DFT results

Within HSE06, interstitial O$_2$ in amorphous In-Zn-O (In:Zn = 2:1) (at a site beside a void where it rests at charge 0 as a triplet O2 molecule, with O bonded to Zn at 2.45 Å, and O bonded to In at 2.59 Å, Fermi level at the conduction band minimum, against O2 gas) (remark: a learned potential made the glass; not checked against measurements, and a related check on crystals missed; without dispersion; one site in one model; includes a lasting rearrangement of the glass) is found to have a formation energy (charge -1) of 1.15 eV. B on Si's site near the interface of pseudomorphic Si0.75Ge0.25 on Si(001) (2.0 Å into the Si from interface 1, at a site bonded to 4 Si, Fermi level at the VBM of Si0.75Ge0.25, against α-rhombohedral B and Si) was studied in HISS (remark: one site in one model; not checked against measurements), where its formation energy (charge -1) equals 1.38 eV. Ir(cyclo[C(CH2)CHCHCHCH])(chd) adsorbed on Ir(100) (chd: 1,3-cyclohexadiene) was studied in r2SCAN+rVV10//rev-vdW-DF2 (remark: the same calculation in rev-vdW-DF2 missed its lab check; an adsorbate's ring lies on the surface, and has nearly left its metal), where its formation energy (against Ir(s), CH4(g) and H2(g)) equals 9.14 eV. Within r2SCAN, Cl_i in a-Ga-Zn-O (Ga:Zn = 2:1) (at a site where it rests at charge -1 as a chloride ion, with Cl bonded to Ga at 2.21 Å, Fermi level at the conduction band minimum, against ½Cl2) (remark: a learned potential made the glass; not checked against measurements; one site in one model) is found to have a formation energy (charge -1) of -1.84 eV. SiH$_3$ adsorbed on F-precovered Ru(0001) with 11.8 F atoms per nm² (slab cell with a surface area of 1.02 nm²) was studied in RPBE//rev-vdW-DF2 (remark: the same calculation in rev-vdW-DF2 missed its lab check on clean surfaces; an adsorbed state may be short-lived), where its formation energy (against SiH4(g) and H2(g)) equals -0.18 eV and its change in adsorption energy from the clean surface (positive if weaker) equals 1.78 eV. PH/Rh(100) was studied in RPBE//rev-vdW-DF2 (remark: the same calculation in rev-vdW-DF2 missed its lab check), where its formation energy (against PH3(g) and H2(g)) equals -2.54 eV. adsorbed CHCHCHCHCCH on Hf/N-terminated HfN(100) was studied in RPBE//rev-vdW-DF2 (remark: the same calculation in rev-vdW-DF2 missed its lab check), where its formation energy (against CH4(g) and H2(g)) equals 8.35 eV. CH adsorbed on Co/Si-terminated CoSi(100) precovered with 15.4 Si per nm² (1.17 nm² cell) was studied in optB88-vdW//rev-vdW-DF2 (remark: the same calculation in rev-vdW-DF2 missed its lab check on clean surfaces), where its formation energy (against CH4(g) and H2(g)) equals 0.35 eV and its change in adsorption energy from the clean surface (positive if weaker) equals -0.92 eV.